DFT results

Within r2SCAN meta-GGA, Ba3ScInN4 (space group P2_1/m) is found to have a largest atomic magnetic moment of 0.26 μB, a volume magnetization μ0M of 0.00 T, a Fermi-level spin polarization magnitude of 0.00 % and an energetic preference for ferromagnetism over the lowest-lying alternative ordering of -50 meV per magnetic atom. LuFe4Si2 (space group Pnnm) was studied in r2SCAN meta-GGA, where its largest atomic magnetic moment equals 2.58 μB, its volume magnetization μ0M equals 0.00 T, its Fermi-level spin polarization magnitude equals 0.00 % and its energetic preference for ferromagnetism over the lowest-lying alternative ordering equals -4.9 meV per magnetic atom. Within r2SCAN+rVV10, the (001) face of polylithionite-1M (KLi2AlSi4O10F2) (space group C2) is found to have an ionisation energy of 5.88 eV. Within r2SCAN meta-GGA, GeMo2N4 (space group Pmn2_1) is found to have a total magnetic moment per atom of 0.00 μB per atom.